With r²SCAN+rVV10//rev-vdW-DF2, we obtain for the bond scission of adsorbed CCH₂CH₂CH(O)CHC that gives CCHCH₂CH(O)CHC* and H* on tungsten (110) (remark: not checked against measurements) a reaction energy (each species adsorbed separately) of -0.29 eV.
Calculations on the adsorbate reaction HCl* + O* ⟶ OH* + Cl* on the (321) surface of molybdenum with RPBE//rev-vdW-DF2 (remark: not checked against measurements) yield a reaction energy (each species adsorbed separately) of -2.13 eV.
With optB88-vdW//rev-vdW-DF2, we obtain for the bond scission of adsorbed CFO that gives CO* and F* on rhodium (111) (remark: not checked against measurements) a reaction energy (each species adsorbed separately) of -0.80 eV.
With r²SCAN+rVV10//rev-vdW-DF2, we obtain for the reaction H2O* + Cl* → HCl* + OH* on Mo/Si-terminated tetragonal MoSi2(110) (remark: not checked against measurements) a reaction energy (each species adsorbed separately) of 0.82 eV.
With rev-vdW-DF2, we obtain for the bond scission of adsorbed NCCN that gives CCN* and N* on iridium (111) (remark: not checked against measurements) a reaction energy (each species adsorbed separately) of -1.13 eV.
Calculations on the reaction O-[C6H15Si]* + MoO2Cl2 → O-MoOCl2(O[C6H15Si])* at a full inhibitor layer of butyl(dimethylamino)dimethylsilane (bound by SiMe2(nBu)(NMe2) + H* → SiC6H15* + C2H7N; 2.1 per nm²), less one molecule per cell, on a-SiO₂ slab with 4.1 surface OH per nm² (1.45 nm² cell) with ωB97M-V//r²SCAN+rVV10 (remark: not checked against measurements; one patch of a glass that a learned potential made; the slab has a lower form) yield a reaction energy (from the separated reactants to the adsorbed products) of -0.44 eV.
Calculations on H atom transfer from adsorbed CH₂CH to the Si-terminated (112) surface of tetragonal WSi₂, leaving C₂H₂* with r²SCAN+rVV10//rev-vdW-DF2 (remark: not checked against measurements) yield a reaction energy (each species adsorbed separately) of -0.13 eV.
With r²SCAN+rVV10, we obtain for the reaction [C4H10O3P]H* + HfCl4 → [C4H10O3P]HfCl3* + HCl at a full inhibitor layer of butylphosphonic acid (bound by BuPO3H2 → PC4H10O3* + ½ H2; 5.7 per nm²) on bare Ru(0001) (1.57 nm² cell) (remark: not checked against measurements; a chelated product may be lower; the reference layer relaxed to a lower form; the separated products may be too high) a reaction energy (from the separated reactants to the separated products) of 1.76 eV.
Calculations on the reaction Si2H6* → 2 SiH3* on Si-terminated CoSi2(111) precovered with 16.1 Si per nm² (1.12 nm² cell) with r²SCAN+rVV10//rev-vdW-DF2 (remark: not checked against measurements) yield a reaction energy (each species adsorbed separately) of -1.41 eV.
Calculations on the reaction [C4H10O3P]H* + Hf(NMe2)4 → [C4H10O3P]Hf(NMe2)3* + HNMe2 (Hf(NMe2)4 = tetrakis(dimethylamido)hafnium) at a full inhibitor layer of butylphosphonic acid (bound by BuPO3H2 + OH* → PC4H10O3* + H2O; 3.3 per nm²) on a-HfO₂ slab with 6.7 surface OH per nm² (1.19 nm² cell) with HSE06-D3(BJ)//r²SCAN+rVV10 (remark: not checked against measurements; one patch of a glass that a learned potential made) yield a reaction energy (from the separated reactants to the adsorbed products) of -1.21 eV.
Calculations on the reaction CHCHC* → CHC* + CH* on Al-terminated γ-TiAl(110) with optB88-vdW//rev-vdW-DF2 (remark: not checked against measurements) yield a reaction energy (each species adsorbed separately) of -0.51 eV.
Calculations on the reaction CH3NH2* → CH3NH* + H* on Mo/N-terminated β-Mo2N(001) with rev-vdW-DF2 (remark: not checked against measurements) yield a reaction energy (each species adsorbed separately) of -0.21 eV.
With rev-vdW-DF2, we obtain for *BBB → *B2 + *B on Al₃Ti(110) (Al-terminated) (remark: not checked against measurements; the surface itself rearranges) a reaction energy (each species adsorbed separately) of 0.72 eV.
Calculations on the reaction CH3* + H* → CH2* + H2(g) (elimination from an adsorbed fragment; the group's H leaves with the other site's H) at an atom of a step's edge and the lower terrace's nearest (C-CH3 and Si-H) on otherwise H-covered 4H-SiC(0001) with bilayer steps (2.62 nm² cell) with ωB97M-V//r²SCAN+rVV10 (remark: not checked against measurements) yield a reaction energy (to the separated products) of 2.12 eV, a reaction energy (to the adsorbed products, before desorption) of 2.06 eV and a desorption energy of the gaseous product of 0.06 eV.
With rev-vdW-DF2//r²SCAN+rVV10, we obtain for the reaction HfCl4 → HfCl3* + Cl* at a full inhibitor layer of butanethiol (bound by BuSH → C4H9S* + H*; 2.5 per nm²) on bare TiC(100) (1.21 nm² cell) (remark: not checked against measurements) a reaction energy (from the separated reactants to the adsorbed products) of -1.66 eV.
Calculations on Ta(CH₃O)(NH)* → Ta(CH₃O)N* + H* on the N-terminated ε-TaN(101̄1) surface with rev-vdW-DF2 (remark: this method puts whole depositions too far uphill) yield a reaction energy (each species adsorbed separately) of -0.72 eV.